| formula | symmetry | theory | states at Fermi level [per eV per atom] | unenhanced Sommerfeld coefficient [mJ/(mol K²)] |
|---|---|---|---|---|
| FeWN2 | P63/mmc | r²SCAN | 0.18 | 1.68 |
| Ba6RhO2 | C2/m | r2SCAN+rVV10 | 0.43 | 9.00 |
| tetragonal VRh3In2 | P4/mmm, #123 | r²SCAN | 0.50 | 7.08 |
| tetragonal PaNpO4 | P4/mmm, #123 | r²SCAN | 0.14 | 2.04 |
| monoclinic Cs2RbO | C2/m, #12 | r2SCAN+rVV10 | 0.06 | 0.56 |
| cubic Ba12Ag6Ga | Im-3, #204 | r²SCAN | 0.71 | 31.9 |
| Ni2FeSe6 | C2/m | r2SCAN+rVV10 | 0.28 | 5.94 |
| trigonal Cs3NaCa2F9 | P-3m1, #164 | r²SCAN | 0.85 | 29.9 |
| orthorhombic BaSrZn2 | Pmc21, #26 | r²SCAN | 0.40 | 3.72 |
| RbCoUS3 | Cmcm | r²SCAN | 0.26 | 3.66 |
| Ba2GaAl | R3m | r2SCAN+rVV10 | 0.39 | 3.68 |
| triclinic RbAg2MnBr8 | P-1, #2 | r2SCAN+U+rVV10 | 0.27 | 7.6 |